Relaxed structures from a DFT study of interstitial P in Ge4SeS3 (P-1)

They can include metastable forms and reference structures, such as a clean host or a free molecule. Learned potentials proposed many of the starting structures, and made any amorphous part.

A periodic cell (Ge72PS54Se18, charge -1), relaxed in r2SCAN+rVV10:
145
Lattice="6.8548 8.5378 -10.6638 6.9353 8.5062 10.6651 10.3842 -8.4173 -10.6642" pbc="T T T"
Ge 14.508 1.323 -17.379
Ge 14.248 -0.878 -14.628
Ge 16.48 1.886 -14.571
Ge 13.111 4.756 -14.634
Se 14.375 -3.414 -14.41
Se 13.222 2.229 -14.402
S 16.617 -0.526 -14.316
Se 18.979 2.264 -14.268
Ge 18.805 4.801 -14.319
S 15.482 5.098 -14.283
S 21.197 5.152 -14.174
S 11.432 -3.358 -12.321
S 13.733 -0.576 -12.261
S 10.292 2.247 -12.291
S 12.58 5.075 -12.278
S 16.053 2.279 -12.198
Ge 11.332 -0.948 -11.999
Ge 10.181 4.669 -11.999
S 18.324 5.131 -11.951
Ge 13.678 1.835 -11.893
Ge 15.922 4.698 -11.88
Ge 12.532 7.485 -11.933
Ge 18.291 7.568 -11.833
Ge 12.755 -4.451 -9.731
Ge 13.88 4.029 -9.45
Ge 10.492 -7.302 -9.412
Ge 9.316 -1.677 -9.393
Ge 15.06 -1.638 -9.422
Ge 11.613 1.199 -9.372
Ge 8.13 3.968 -9.421
Ge 19.66 4.054 -9.434
Ge 10.519 6.69 -9.406
Ge 16.24 6.837 -9.361
Ge 17.37 1.168 -9.341
Ge 22.019 6.9 -9.343
S 11.495 3.638 -9.157
S 10.448 9.097 -9.18
S 10.455 -4.899 -9.064
S 12.703 -2.101 -9.083
S 9.216 0.745 -9.107
S 14.974 0.767 -9.058
S 8.102 6.376 -9.09
S 13.855 6.442 -9.09
S 16.114 9.256 -9.084
S 21.905 9.327 -9.064
S 17.281 3.587 -9.05
S 19.636 6.476 -9.048
S 7.362 -4.871 -7.051
S 12.016 0.953 -7.051
S 6.386 0.703 -6.999
Se 14.374 3.653 -6.952
S 5.228 6.373 -6.997
S 11.001 6.355 -7.044
S 16.763 6.412 -7.008
Se 13.218 9.276 -6.957
Se 18.962 9.314 -6.951
Se 9.779 -2.045 -6.9
Se 8.635 3.578 -6.943
Se 20.157 3.654 -6.926
Se 7.502 9.254 -6.946
Ge 11.157 3.923 -6.767
Ge 10.046 9.488 -6.841
Ge 9.964 -4.601 -6.682
Ge 6.545 -1.71 -6.734
Ge 12.329 -1.684 -6.705
Ge 8.775 1.05 -6.733
Ge 14.366 1.126 -6.705
Ge 5.344 3.966 -6.704
Ge 16.88 4.007 -6.699
Ge 7.607 6.726 -6.722
Ge 13.345 6.74 -6.715
Ge 19.133 6.79 -6.696
Ge 15.729 9.675 -6.71
S 12.474 -4.168 -6.21
Ge 8.494 -1.05 -3.976
Ge 5.035 1.875 -3.979
Ge 10.823 1.876 -3.969
Ge 16.567 1.932 -3.961
Ge 7.275 4.642 -3.983
Ge 13.03 4.659 -3.997
Ge 18.809 4.701 -4.013
Ge 9.621 7.57 -3.97
Ge 15.397 7.595 -3.99
Ge 11.837 10.342 -3.964
Ge 17.645 10.365 -3.993
Ge 14.215 13.244 -3.967
Ge 14.206 -1 -3.9
Se 9.781 5.031 -3.772
Se 15.531 5.061 -3.766
Se 14.355 10.715 -3.757
Se 5.184 -0.652 -3.75
Se 10.991 -0.654 -3.702
Se 16.721 -0.596 -3.723
S 7.407 2.236 -3.679
S 13.188 2.26 -3.666
S 18.942 2.308 -3.678
S 11.995 7.934 -3.689
S 17.773 7.963 -3.699
S 16.599 13.588 -3.695
S 2.288 -0.66 -1.612
S 8.053 -0.611 -1.611
S 4.537 2.199 -1.612
S 10.319 2.225 -1.61
S 16.092 2.272 -1.592
S 6.894 5.038 -1.616
S 12.644 5.088 -1.63
S 9.155 7.843 -1.579
S 14.912 7.899 -1.623
S 11.472 10.715 -1.572
S 13.765 13.549 -1.578
S 13.816 -0.551 -1.533
Ge 2.158 1.774 -1.32
Ge 7.938 1.81 -1.33
Ge 13.708 1.87 -1.288
Ge 4.502 4.609 -1.261
Ge 10.264 4.651 -1.281
Ge 16.005 4.694 -1.277
Ge 6.767 7.446 -1.297
Ge 12.521 7.503 -1.331
Ge 14.855 10.314 -1.271
Ge 9.105 10.242 -1.157
Ge 11.392 13.134 -1.203
Ge 13.709 15.963 -1.237
Ge 5.988 1.037 1.193
Ge 11.63 1.174 1.216
Ge 8.345 3.922 1.264
Ge 13.937 3.991 1.291
Ge 10.485 6.81 1.251
Ge 12.807 9.622 1.32
S 5.982 3.474 1.46
S 11.537 3.588 1.512
S 8.121 6.346 1.578
S 13.862 6.428 1.557
S 10.413 9.219 1.604
S 12.69 12.049 1.598
P 3.267 3.256 3.105
S 8.765 3.524 3.635
Se 5.188 6.322 3.703
Se 10.973 6.404 3.725
S 7.533 9.162 3.67
Ge 5.516 3.793 3.799
Ge 11.162 3.87 3.904
Ge 7.681 6.757 3.944
Ge 9.906 9.542 3.967
Ge 9.611 7.452 6.685

A periodic cell (Ge72PS54Se18, charge +1), relaxed in r2SCAN+rVV10:
145
Lattice="6.8548 8.5378 -10.6638 6.9353 8.5062 10.6651 10.3842 -8.4173 -10.6642" pbc="T T T"
Ge 14.711 1.089 -17.392
Ge 14.246 -0.854 -14.622
Ge 16.486 1.894 -14.564
Ge 13.118 4.762 -14.626
Se 14.41 -3.401 -14.444
Se 13.229 2.239 -14.397
S 16.614 -0.508 -14.318
Ge 18.725 4.767 -14.317
S 15.477 5.119 -14.275
S 21.118 5.149 -14.306
Se 18.974 2.246 -14.224
S 11.435 -3.348 -12.31
S 13.73 -0.56 -12.26
S 10.294 2.263 -12.292
S 12.564 5.088 -12.28
S 16.05 2.292 -12.208
Ge 11.338 -0.895 -12.005
Ge 10.169 4.684 -12.007
Ge 13.675 1.862 -11.891
Ge 15.915 4.714 -11.871
S 18.318 5.146 -11.947
Ge 12.517 7.496 -11.939
Ge 18.283 7.579 -11.847
Ge 12.685 -4.29 -10.106
Ge 9.226 -1.534 -9.561
Ge 10.53 -7.441 -9.486
Ge 15.054 -1.592 -9.459
Ge 13.876 4.076 -9.454
S 10.388 -4.92 -9.401
Ge 8.116 3.975 -9.441
Ge 19.64 4.065 -9.434
Ge 10.518 6.703 -9.402
Ge 22.013 6.818 -9.377
Ge 16.258 6.873 -9.352
Ge 17.34 1.188 -9.336
Ge 11.611 1.25 -9.341
S 12.67 -2.059 -9.161
S 11.482 3.695 -9.161
S 10.439 9.125 -9.197
S 9.169 0.833 -9.138
S 14.943 0.794 -9.054
S 17.269 3.608 -9.051
S 8.088 6.391 -9.108
S 13.859 6.487 -9.091
S 19.629 6.489 -9.052
S 16.182 9.299 -9.063
S 21.96 9.252 -9.106
Ge 10.015 -4.325 -7.256
S 7.83 -4.994 -6.97
Se 15.519 -2.063 -6.972
Se 9.767 -1.953 -7.01
S 6.343 0.726 -7.009
S 11.957 1.018 -7.02
Se 8.63 3.601 -6.952
Se 14.369 3.689 -6.954
S 5.222 6.356 -7.019
S 10.982 6.41 -7.04
S 16.775 6.452 -7.003
Se 7.5 9.257 -6.992
Se 13.24 9.304 -6.961
Se 20.152 3.663 -6.926
Se 19.097 9.344 -6.916
Ge 10.043 9.439 -6.865
Ge 12.326 -1.836 -6.766
Ge 8.729 1.088 -6.75
Ge 11.165 3.922 -6.769
Ge 6.483 -1.661 -6.693
Ge 14.3 1.159 -6.692
Ge 5.345 3.946 -6.723
Ge 16.872 4.037 -6.703
Ge 7.596 6.704 -6.742
Ge 13.338 6.764 -6.722
Ge 19.154 6.799 -6.691
Ge 15.746 9.69 -6.706
P 12.112 -4.293 -6.218
Ge 5.066 1.872 -4.018
Ge 10.815 1.869 -3.976
Ge 16.564 1.929 -4.026
Ge 7.305 4.632 -3.998
Ge 13.034 4.664 -3.992
Ge 18.859 4.681 -4.045
Ge 15.401 7.608 -3.987
Ge 11.832 10.322 -3.953
Ge 17.655 10.374 -3.99
Ge 14.213 13.234 -3.994
Ge 8.478 -1.037 -3.946
Ge 14.167 -0.977 -3.95
Ge 9.631 7.561 -3.947
Se 5.19 -0.653 -3.767
Se 16.701 -0.599 -3.768
Se 9.8 5.032 -3.755
Se 15.552 5.073 -3.799
Se 14.351 10.709 -3.761
Se 10.984 -0.666 -3.72
S 7.432 2.234 -3.689
S 13.184 2.258 -3.683
S 18.959 2.294 -3.716
S 12.002 7.919 -3.675
S 17.779 7.965 -3.697
S 16.587 13.596 -3.712
S 16.092 2.264 -1.654
S 2.27 -0.649 -1.645
S 8.045 -0.6 -1.595
S 13.815 -0.565 -1.567
S 4.561 2.196 -1.647
S 10.342 2.219 -1.599
S 6.895 5.04 -1.618
S 12.652 5.072 -1.609
S 9.148 7.839 -1.566
S 14.904 7.91 -1.608
S 11.466 10.72 -1.573
S 13.72 13.564 -1.63
Ge 2.181 1.76 -1.391
Ge 7.954 1.819 -1.327
Ge 13.712 1.849 -1.327
Ge 4.54 4.605 -1.333
Ge 10.275 4.631 -1.267
Ge 15.963 4.675 -1.329
Ge 6.758 7.463 -1.299
Ge 12.513 7.494 -1.318
Ge 14.854 10.338 -1.273
Ge 11.334 13.142 -1.304
Ge 13.676 15.97 -1.296
Ge 9.099 10.24 -1.116
Ge 5.971 1.083 1.199
Ge 10.45 6.839 1.228
Ge 11.709 1.181 1.27
Ge 8.269 3.977 1.274
Ge 13.993 4.023 1.256
Ge 12.769 9.636 1.29
S 5.887 3.528 1.512
S 11.651 3.598 1.631
S 8.077 6.384 1.574
S 13.831 6.418 1.578
S 10.382 9.239 1.596
S 12.671 12.055 1.571
S 3.052 3.267 3.05
S 8.736 3.555 3.653
Se 10.92 6.447 3.726
S 7.506 9.183 3.676
Ge 5.401 3.849 3.842
Ge 7.66 6.785 3.947
Ge 11.097 3.938 3.998
Ge 9.883 9.557 3.973
Ge 9.614 7.458 6.647

A periodic cell (Ge72PS54Se18, charge +3), relaxed in r2SCAN+rVV10:
145
Lattice="6.8548 8.5378 -10.6638 6.9353 8.5062 10.6651 10.3842 -8.4173 -10.6642" pbc="T T T"
Ge 17.386 1.014 -20.013
Se 17.809 0.854 -17.518
Ge 14.668 1.006 -17.39
Ge 16.668 4.117 -16.038
Ge 14.224 -0.909 -14.595
Ge 12.986 4.73 -14.597
Se 14.398 -3.427 -14.376
Ge 16.537 1.798 -14.437
Se 13.225 2.219 -14.378
Ge 18.919 4.745 -14.434
S 16.607 -0.572 -14.269
S 21.246 5.152 -14.264
S 15.409 5.126 -14.221
S 11.484 -3.43 -12.278
S 13.717 -0.587 -12.22
S 10.319 2.26 -12.246
S 12.597 5.071 -12.246
S 16.089 2.224 -12.134
S 18.394 5.097 -12.13
Ge 11.358 -1.023 -11.99
Ge 10.206 4.684 -11.959
Ge 13.658 1.834 -11.868
Ge 12.499 7.491 -11.921
Ge 18.268 7.559 -11.888
Ge 16.051 4.619 -11.749
Ge 8.951 -1.391 -10.05
Ge 15.116 -1.642 -9.4
Ge 11.633 1.137 -9.375
Ge 8.114 4.005 -9.368
Ge 13.895 4.013 -9.36
Ge 19.681 4.042 -9.383
Ge 13 -4.53 -9.28
Ge 17.406 1.161 -9.326
Ge 10.443 6.794 -9.312
Ge 16.226 6.826 -9.309
Ge 21.991 6.813 -9.333
S 10.532 -5.043 -9.231
S 9.212 0.855 -9.151
S 12.729 -2.148 -9.097
S 15.014 0.77 -9.055
S 11.532 3.553 -9.057
S 17.296 3.595 -9.065
S 16.141 9.24 -9.055
S 21.945 9.262 -9.079
S 8.051 6.419 -8.99
S 13.833 6.428 -9.037
S 19.606 6.458 -9.046
S 10.342 9.219 -9.033
P 8.939 -3.933 -8.409
S 6.355 0.728 -7.006
S 12.133 0.65 -7.024
S 5.177 6.38 -6.956
S 10.973 6.369 -6.961
S 16.749 6.417 -6.967
S 7.883 -5.01 -6.868
Se 9.828 -2.299 -6.943
Se 15.527 -2.023 -6.898
Se 8.62 3.553 -6.891
Se 14.379 3.604 -6.893
Se 20.143 3.657 -6.893
Se 13.218 9.27 -6.893
Se 19.047 9.339 -6.935
Ge 12.405 -1.752 -6.752
Ge 6.466 -1.67 -6.818
Ge 8.736 1.014 -6.758
Ge 14.506 1.064 -6.692
Ge 5.328 3.965 -6.666
Ge 11.123 3.961 -6.693
Ge 16.896 4.002 -6.694
Ge 13.343 6.743 -6.679
Ge 19.125 6.795 -6.68
Ge 9.955 9.618 -6.675
Ge 15.734 9.65 -6.696
Ge 7.548 6.732 -6.613
Ge 5.05 1.852 -3.97
Ge 10.784 1.893 -3.964
Ge 16.615 1.892 -4.017
Ge 13.061 4.62 -4.012
Ge 18.84 4.663 -3.994
Ge 15.438 7.559 -3.978
Ge 17.639 10.355 -3.952
Ge 14.258 13.207 -3.952
Ge 14.219 -0.979 -3.926
Ge 8.432 -0.948 -3.923
Ge 7.292 4.586 -3.95
Ge 9.638 7.528 -3.933
Ge 11.885 10.312 -3.924
Se 5.189 -0.676 -3.752
Se 10.944 -0.646 -3.734
S 7.426 2.18 -3.651
S 13.171 2.249 -3.669
S 18.977 2.262 -3.673
Se 9.795 5 -3.702
Se 15.554 5.04 -3.748
S 17.776 7.937 -3.658
Se 14.395 10.679 -3.695
S 16.63 13.579 -3.658
S 12.015 7.902 -3.63
Se 8.644 10.638 -3.611
S 2.282 -0.654 -1.582
S 8.034 -0.644 -1.574
S 13.796 -0.551 -1.558
S 4.557 2.161 -1.595
S 10.31 2.185 -1.589
S 16.105 2.215 -1.637
S 6.87 4.991 -1.569
S 12.547 5.107 -1.554
S 9.155 7.825 -1.553
S 13.784 13.539 -1.57
S 14.87 7.952 -1.527
S 11.5 10.715 -1.541
Ge 2.169 1.769 -1.315
Ge 7.922 1.78 -1.282
Ge 13.722 1.849 -1.334
Ge 16.083 4.593 -1.321
Ge 12.407 7.573 -1.254
Ge 4.5 4.562 -1.232
Ge 10.134 4.579 -1.205
Ge 6.775 7.399 -1.229
Ge 14.88 10.434 -1.196
Ge 11.41 13.131 -1.223
Ge 13.709 15.951 -1.236
Ge 9.139 10.237 -1.122
Ge 13.611 4.306 0.6
Ge 11.656 1.164 1.248
Ge 5.864 1.125 1.291
Ge 8.175 3.94 1.34
Ge 10.419 6.822 1.257
Ge 12.763 9.676 1.301
S 13.587 6.627 1.385
S 11.458 3.578 1.521
S 8.043 6.36 1.611
S 10.389 9.236 1.606
S 12.674 12.094 1.624
S 5.777 3.539 1.651
S 2.933 3.498 3.743
S 8.732 3.516 3.699
Se 10.893 6.441 3.739
S 7.536 9.177 3.699
Ge 11.102 3.915 3.926
Ge 5.312 3.871 4.031
Ge 7.672 6.776 3.982
Ge 9.907 9.545 3.992
Ge 9.612 7.446 6.713
Se 6.341 7.793 6.947

A periodic cell (Ge72PS54Se18, charge +2, atomic moments summing to 0.6 μB), relaxed in r2SCAN+rVV10:
145
Lattice="6.8548 8.5378 -10.6638 6.9353 8.5062 10.6651 10.3842 -8.4173 -10.6642" pbc="T T T"
S 15.289 -2.02 -17.725
Se 17.702 0.904 -17.601
Ge 14.508 1.182 -17.402
Ge 14.238 -0.906 -14.671
Ge 16.473 1.869 -14.657
Ge 18.852 4.76 -14.684
Ge 13.068 4.746 -14.639
S 16.625 -0.549 -14.405
Se 13.22 2.224 -14.41
S 21.223 5.119 -14.357
S 15.433 5.101 -14.337
S 11.511 -3.409 -12.255
S 13.813 -0.583 -12.284
S 16.091 2.254 -12.279
S 18.36 5.027 -12.298
S 12.572 5.067 -12.26
S 10.31 2.258 -12.241
Ge 11.422 -0.99 -11.953
Ge 10.194 4.655 -11.988
Ge 15.975 4.663 -11.98
Ge 13.722 1.824 -11.92
Ge 18.31 7.441 -11.892
Ge 12.522 7.472 -11.934
Ge 10.151 7.046 -9.94
Ge 10.396 -7.264 -9.46
Ge 19.601 4.037 -9.454
Ge 12.761 -4.385 -9.412
Ge 9.315 -1.636 -9.422
Ge 15.053 -1.571 -9.45
Ge 11.625 1.182 -9.358
Ge 17.391 1.195 -9.362
Ge 8.102 4.014 -9.4
Ge 13.886 4.021 -9.388
Ge 16.198 6.834 -9.369
Ge 21.878 6.873 -9.415
S 10.37 -4.851 -9.104
S 12.666 -1.952 -9.146
S 9.236 0.78 -9.059
S 15.004 0.823 -9.074
S 17.243 3.607 -9.084
S 7.94 6.442 -9.085
S 19.488 6.445 -9.148
S 10.269 9.344 -9.109
S 16.073 9.251 -9.072
S 21.817 9.31 -9.118
S 11.505 3.606 -9.035
S 13.813 6.434 -9.035
S 13.218 -4.637 -7.055
S 7.528 -4.941 -7.003
Se 15.558 -1.978 -6.955
S 6.361 0.704 -6.993
S 12.136 0.769 -6.995
Se 20.104 3.629 -6.96
S 11.166 6.254 -7.024
S 16.704 6.421 -7
Se 9.778 -2.033 -6.93
Se 8.603 3.628 -6.902
Se 14.358 3.639 -6.9
Se 13.162 9.266 -6.904
Se 18.942 9.282 -6.936
Ge 12.291 -1.652 -6.751
Ge 9.822 9.816 -6.789
Ge 9.906 -4.564 -6.723
Ge 6.524 -1.697 -6.713
Ge 8.724 1.075 -6.688
Ge 14.506 1.109 -6.694
Ge 11.119 3.765 -6.656
Ge 5.249 4.029 -6.725
Ge 16.866 4.027 -6.702
Ge 7.374 6.761 -6.746
Ge 13.585 6.785 -6.654
Ge 19.102 6.754 -6.746
Ge 15.686 9.682 -6.698
P 9.763 7.409 -6.047
Ge 8.458 -1.046 -3.964
Ge 14.235 -1.01 -3.97
Ge 18.837 4.673 -3.967
Ge 11.896 10.282 -3.95
Ge 17.662 10.328 -3.964
Ge 10.849 1.806 -3.938
Ge 5.004 1.891 -3.946
Ge 16.586 1.923 -3.947
Ge 7.267 4.62 -3.944
Ge 13.098 4.607 -3.91
Ge 15.478 7.559 -3.931
Ge 14.2 13.24 -3.943
Se 4.027 4.985 -3.75
Se 8.615 10.632 -3.81
Se 5.171 -0.652 -3.729
Se 10.97 -0.701 -3.729
Se 15.599 5.032 -3.715
Ge 10.111 7.162 -3.712
S 17.837 7.934 -3.654
Se 14.373 10.702 -3.708
S 16.589 13.596 -3.652
S 7.386 2.237 -3.645
S 13.21 2.204 -3.645
S 18.962 2.27 -3.643
Se 9.872 4.806 -3.611
S 12.247 7.83 -3.538
S 9.162 7.852 -1.754
S 8.022 -0.627 -1.578
S 13.823 -0.629 -1.591
S 4.523 2.205 -1.57
S 16.095 2.232 -1.574
S 6.861 5.052 -1.589
S 11.46 10.707 -1.598
S 13.707 13.547 -1.573
S 2.22 -0.618 -1.484
S 10.34 2.097 -1.548
S 12.75 4.965 -1.505
S 15.03 7.884 -1.535
Ge 6.719 7.45 -1.406
Ge 7.929 1.786 -1.276
Ge 13.71 1.793 -1.278
Ge 2.132 1.874 -1.274
Ge 9.1 10.304 -1.337
Ge 11.321 13.135 -1.318
Ge 4.476 4.621 -1.242
Ge 16.064 4.65 -1.217
Ge 14.881 10.306 -1.204
Ge 13.573 15.949 -1.212
Ge 12.709 7.374 -1.077
Ge 10.395 4.468 -1.023
Ge 11.603 1.118 1.238
Ge 5.832 1.149 1.26
Ge 8.18 3.947 1.328
Ge 13.989 3.953 1.303
Ge 10.48 6.783 1.292
Ge 12.796 9.638 1.323
S 11.577 3.545 1.571
S 5.792 3.552 1.608
S 8.099 6.37 1.569
S 13.868 6.395 1.573
S 10.406 9.197 1.571
S 12.67 12.056 1.59
S 8.708 3.539 3.675
S 7.532 9.186 3.657
Se 10.951 6.398 3.761
Ge 7.675 6.792 3.934
Ge 9.902 9.533 3.934
Ge 5.216 3.933 3.958
Ge 11.083 3.867 3.952
Ge 9.621 7.44 6.744
Se 6.361 7.811 6.949

A periodic cell (Ge32PS24Se8, charge -1), relaxed in r2SCAN+rVV10 with forces of up to 0.15 eV/Å left:
65
Lattice="2.3529 -11.3034 -0.0003 -11.5463 -0.0593 -0.0006 -3.515 2.8268 -10.6645" pbc="T T T"
S -10.009 -7.132 -9.79
Ge -12.542 -7.504 -9.417
Ge -8.133 -1.753 -9.433
Ge -2.201 -1.808 -9.355
Ge -6.626 -7.539 -9.254
Ge -10.221 -4.684 -9.321
Ge -4.468 -4.662 -9.292
Ge -5.722 1.105 -9.343
Ge -11.313 0.784 -9.2
S -4.595 -2.23 -9.059
S -3.531 -7.832 -8.975
S -12.663 -5.062 -9.047
S -6.852 -5.1 -9.02
S -10.481 -2.03 -9.033
S -13.758 0.54 -9.032
S -8.094 0.652 -9.012
P -8.833 -8.171 -8.499
S -9.711 -5.11 -6.965
Se -7.53 -2.185 -6.951
S -5.123 0.62 -7.008
Se -0.505 -7.808 -6.917
S -3.948 -5.032 -6.932
Se -1.736 -2.165 -6.863
Se -6.214 -7.84 -6.787
S -10.865 0.499 -6.845
Ge -7.349 -4.704 -6.683
Ge -1.579 -4.683 -6.678
Ge -10.731 -1.908 -6.664
Ge -5.011 -1.783 -6.711
Ge -2.743 0.978 -6.693
Ge -3.728 -7.449 -6.63
Ge -8.493 0.92 -6.594
Ge -9.606 -7.448 -6.333
Ge -9.976 -9.547 -4.012
Ge -4.072 -9.533 -4.046
Ge -7.723 -6.715 -3.988
Ge -8.855 -1.179 -4.032
S -7.59 -9.147 -3.935
Ge -1.899 -6.746 -3.897
Ge -11.094 -3.923 -3.905
Ge -5.312 -3.875 -3.936
Ge -3.11 -1.119 -3.946
Se -12.158 -0.789 -3.758
Se -5.173 -6.387 -3.72
Se -6.351 -0.759 -3.744
S -1.718 -9.158 -3.647
Se -10.946 -6.431 -3.597
S -8.713 -3.562 -3.632
S -2.944 -3.509 -3.613
S -4.634 -9.195 -1.736
S -9.279 -0.671 -1.712
Ge -7.074 -9.534 -1.605
S 1.219 -9.191 -1.58
S -5.797 -3.517 -1.565
S -3.491 -0.671 -1.567
S -8.046 -6.369 -1.544
S -2.312 -6.335 -1.535
S -0.019 -3.484 -1.547
Ge -1.205 -9.556 -1.275
Ge -8.183 -3.941 -1.261
Ge -2.407 -3.91 -1.25
Ge -11.634 -1.102 -1.271
Ge -4.696 -6.8 -1.24
Ge -5.885 -1.081 -1.228
Ge -10.377 -6.851 -1.101

A periodic cell (Ge32PS24Se8, charge +1), relaxed in r2SCAN+rVV10 with forces of up to 0.18 eV/Å left:
65
Lattice="2.3529 -11.3034 -0.0003 -11.5463 -0.0593 -0.0006 -3.515 2.8268 -10.6645" pbc="T T T"
Ge -4.873 -4.455 -9.588
Ge -1.074 -7.424 -9.521
Ge -2.325 -1.745 -9.507
Ge -6.822 -7.4 -9.436
Ge -8.012 -1.822 -9.371
Ge -5.635 0.934 -9.388
Ge -11.427 1.002 -9.348
S -3.379 -7.949 -9.168
Ge -10.501 -4.607 -9.208
S -4.752 -2.011 -9.24
S -9.159 -7.877 -9.079
S -7.223 -4.988 -9.141
S -10.423 -2.207 -9.064
S -13.834 0.595 -9.067
S -8.043 0.597 -9.092
S -1.542 -5.07 -8.908
S -4.554 -4.529 -7.176
P -2.719 -5.453 -7.119
Se -6.154 -7.769 -6.973
Se -0.521 -7.8 -6.996
S -10.898 0.664 -6.998
S -5.166 0.686 -7.023
S -9.932 -5.022 -6.929
Se -7.515 -2.165 -6.886
Se -1.745 -2.049 -6.863
Ge -3.534 -7.825 -6.79
Ge -4.943 -1.818 -6.787
Ge -9.585 -7.447 -6.72
Ge -7.519 -4.692 -6.729
Ge -10.779 -1.72 -6.683
Ge -8.504 1.011 -6.725
Ge -2.789 0.984 -6.686
Ge -1.5 -4.145 -5.51
Ge -9.843 -9.574 -3.992
Ge -4.119 -9.486 -4.008
Ge -7.662 -6.823 -3.96
Ge -5.469 -3.828 -3.965
Ge -8.739 -1.216 -3.953
Ge -3.05 -0.978 -3.989
Ge -1.82 -6.73 -3.923
Ge -10.809 -3.869 -3.894
Se -5.162 -6.346 -3.81
S -7.474 -9.228 -3.705
S -1.722 -9.113 -3.708
Se -10.86 -6.413 -3.74
S -2.975 -3.433 -3.682
Se -12.08 -0.784 -3.715
Se -6.279 -0.695 -3.719
S -8.384 -3.618 -3.595
S -4.58 -9.129 -1.655
S 1.188 -9.14 -1.619
S -2.307 -6.291 -1.588
S -5.667 -3.524 -1.572
S 0.072 -3.52 -1.56
S -9.18 -0.742 -1.593
S -3.434 -0.634 -1.613
S -8.013 -6.435 -1.547
Ge -6.959 -9.604 -1.349
Ge -1.211 -9.527 -1.347
Ge -10.403 -6.794 -1.265
Ge -4.729 -6.712 -1.319
Ge -2.313 -3.877 -1.261
Ge -8.04 -4.001 -1.222
Ge -11.537 -1.14 -1.226
Ge -5.791 -1.086 -1.22

A periodic cell (Ge32PS24Se8, charge +3), relaxed in r2SCAN+rVV10 with forces of up to 0.14 eV/Å left:
65
Lattice="2.3529 -11.3034 -0.0003 -11.5463 -0.0593 -0.0006 -3.515 2.8268 -10.6645" pbc="T T T"
Ge -4.667 -4.522 -9.744
Ge -2.383 -1.637 -9.749
Ge -12.551 -7.68 -9.471
Ge -6.819 -7.447 -9.439
S -12.63 -5.135 -9.421
Ge -10.106 -4.677 -9.419
Ge -8.032 -1.729 -9.429
Ge -5.741 1.003 -9.351
Ge -11.446 0.96 -9.347
S -4.713 -2.128 -9.16
S -9.18 -7.921 -9.1
S -3.393 -7.905 -9.145
S -6.954 -5.008 -9.13
S -10.371 -2.269 -9.135
S -13.872 0.611 -9.077
S -8.127 0.67 -9.067
P -1.663 -4.727 -7.429
S -3.757 -5.03 -7.307
Se -6.28 -7.751 -6.951
S -9.746 -5.07 -7.044
Se -1.725 -2.389 -7.045
S -10.954 0.526 -6.998
S -5.209 0.653 -7.001
Se -0.553 -7.791 -6.944
Se -7.566 -2.121 -6.95
Ge -9.562 -7.487 -6.751
Ge -3.726 -7.491 -6.79
Ge -10.666 -1.885 -6.754
Ge -7.375 -4.66 -6.748
Ge -5.069 -1.73 -6.707
Ge -8.572 0.997 -6.685
Ge -2.817 0.977 -6.7
Ge -1.704 -4.128 -4.943
Ge -9.869 -9.601 -4.047
Ge -4.186 -9.477 -4.005
Ge -7.649 -6.817 -4.029
Ge -8.903 -1.103 -3.969
Ge -1.901 -6.739 -3.865
Ge -5.526 -3.829 -3.888
Ge -3.204 -0.922 -3.851
Se -5.152 -6.332 -3.768
Se -6.393 -0.704 -3.77
S -7.5 -9.22 -3.713
S -1.775 -9.115 -3.709
Se -10.914 -6.445 -3.75
Ge -10.958 -3.972 -3.68
Se -12.183 -0.832 -3.745
S -8.666 -3.544 -3.639
S -3.169 -3.303 -3.326
S 1.161 -9.197 -1.673
S -4.625 -9.154 -1.635
S -8.041 -6.394 -1.635
S -9.267 -0.709 -1.607
S -2.297 -6.337 -1.508
S -5.869 -3.47 -1.538
S -3.56 -0.562 -1.522
Ge -7.003 -9.581 -1.35
S 0.031 -3.5 -1.413
Ge -1.243 -9.474 -1.333
Ge -10.38 -6.878 -1.286
Ge -4.722 -6.752 -1.267
Ge -11.629 -1.063 -1.256
Ge -8.19 -3.992 -1.236
Ge -5.966 -1.008 -1.245
Ge -2.348 -3.977 -0.841
